Simulation summary

YRuAl11 (space group P-1), neutral Al vacancy (next to 12 Al, 1 Ru and 1 Y), 26-atom cell, from the pure elements
functional: DFT-HSE06
remark: doubtful: it includes the strain energy of another functional's geometry
defect formation energy: 0.8 eV

ZrTaMo14 (space group Cmmm), neutral Mo vacancy (site 1 of 6), 32-atom cell, from the pure elements
functional: DFT-PBEsol
defect formation energy: 3.8 eV

Ti$_4$GeC$_2$Bi (space group P$\bar{6}$m2), $\mathrm{Bi_{Ti}}$ (q = 0) center (site 2 of 2), 32-atom simulation cell, with respect to the elemental phases
functional: SevenNet-0 (machine-learned potential)
defect formation energy: 4.2 eV

Ti$_3$Cu$_2$Al (space group P4/mmm), $\mathrm{v_{Al}}$ (q = 0) center, 24-atom simulation cell, with respect to the elemental phases
functional: PET-MAD-S 1.6 (machine-learned potential)
defect formation energy: 2.8 eV

Zr6CO (space group R32), neutral N interstitial, 32-atom cell, from the pure elements
functional: SOGGA
remark: doubtful: it includes the strain energy of another functional's geometry
defect formation energy: -3.8 eV

YSc$_3$Al$_2$N$_6$ (space group P2/m), $\mathrm{v_{Al}}$ (q = 0) center, 24-atom simulation cell, with respect to the elemental phases
functional: DFT-r2SCAN
remark: doubtful: a reported test of magnetic order or of stability may not show what is said of it
defect formation energy: 6.6 eV

ZrRhAl2 (space group P4/mmm), neutral Zr interstitial, 32-atom cell, from the pure elements
functional: PET-OMat-S (machine-learned potential)
defect formation energy: 4.4 eV

MgHfPt$_2$Sb$_2$ (space group Fdd2), $\mathrm{Mg_{Pt}}$ (q = 0) center, 24-atom simulation cell, with respect to the elemental phases
functional: DFT-r2SCAN
defect formation energy: 4.6 eV

NaYCoWO6 (space group P21), neutral Y-on-Na antisite, 40-atom cell, from the pure elements
functional: DFT-HSE06
remark: doubtful: it includes the strain energy of another functional's geometry
defect formation energy: -1.3 eV

ordered W$_{0.75}$Mo$_{0.25}$ (space group P4/mmm), $\mathrm{Mo_{W}}$ (q = 0) center (next to 4 Mo and 4 W), 32-atom supercell, W-rich conditions
functional: DFT-r2SCAN
defect formation energy: 0.0 eV

ordered HfPtSe$_{2.5}$Te$_{1.5}$ (space group Pm), $\mathrm{v_{Te}}$ (q = 0) center (site 3 of 3), 24-atom simulation cell, with respect to the elemental phases
functional: HSE06+D3(BJ)
remark: doubtful: it includes the strain energy of another functional's geometry
defect formation energy: 2.4 eV

ordered Hf$_{0.5}$Ti$_{0.5}$As$_{0.5}$P$_{0.5}$ (space group P6$_3$mc), $\mathrm{v_{Ti}}$ (q = 0) center, 32-atom simulation cell, with respect to the elemental phases
functional: AM05
remark: doubtful: it includes the strain energy of another functional's geometry
defect formation energy: 3.5 eV

ordered GaP$_{0.25}$As$_{0.75}$ (space group P3m1), $\mathrm{P_{Ga}}$ (q = 0) center (site 7 of 8), 48-atom simulation cell, with respect to the elemental phases
functional: BEEF-vdW
remark: doubtful: it includes the strain energy of another functional's geometry
defect formation energy: 2.5 eV

Ga$_5$AlP$_3$As$_3$ (space group P3m1), $\mathrm{H_{i}}$ (q = 0) center, 36-atom simulation cell, with respect to the elemental phases
functional: DFT-PBEsol
defect formation energy: 1.8 eV

Zr$_4$IrGa (space group I422), $\mathrm{v_{Ga}}$ (q = 0) center, 24-atom simulation cell, with respect to the elemental phases
functional: DFT-PBEsol
defect formation energy: 2.7 eV

MgAs$_2$O$_6$ (space group P$\bar{3}$1m), $\mathrm{v_{O}}$ (q = 0) center, 27-atom simulation cell, with respect to the elemental phases
functional: MACE-MPA-0 (machine-learned potential)
defect formation energy: 4.2 eV